Simulation summary

We ran LDA on BaSeBr in Immm (-1.5% uniaxial strain along [010]) and found that its average volume per atom is 34 Å^3/atom. When ordered Bi2Se0.5Te2.5 in #166 (+0.8% uniaxial strain along [1-100]) is calculated with r2SCAN+rVV10, the average volume per atom is 34 Å^3/atom. We ran PET-OMat-S (machine-learned potential) on the gallium aluminum sulfide GaAlS3 in #9 (+1% uniaxial strain along [001]) and found that its average volume per atom is 23 Å^3/atom. We ran r2SCAN on Pd5CdP in P4/mmm and found that its average volume per atom is 15 Å^3/atom. We ran SevenNet-0 (machine-learned potential) on K2HfCl2I4 in #12 (-1.2% uniaxial strain along [001]) and found that its average volume per atom is 40 Å^3/atom. We ran r2SCAN+rVV10 on RuAlCl6 in R-3m (remark: not the ground state) and found that its average volume per atom is 30 Å^3/atom. We ran rev-vdW-DF2 on InHSe in #2 and found that its average volume per atom is 25 Å^3/atom. When the Ca-Mn-Bi compound CaMn2Bi2 in #164 is calculated with HISS (remark: not the ground state), the average volume per atom is 30 Å^3/atom. We ran r2SCAN+rVV10 on TlCl2Br in #8 and found that its average volume per atom is 29 Å^3/atom. We ran HSE06 on BaSrPt in I4mm and found that its average volume per atom is 37 Å^3/atom. We ran PET-OMat-S (machine-learned potential) on the Cu-Al compound Cu2Al3 in #164 and found that its average volume per atom is 15 Å^3/atom. When Ba3NBi in P63/mmc is calculated with r2SCAN, the average volume per atom is 34 Å^3/atom.